Calculated properties

According to DFT-PBEsol, Cs2Cu2Cl3Br3 [Cm] (remark: doubtful) has a magnetic moment of 0.19 Bohr magnetons per atom.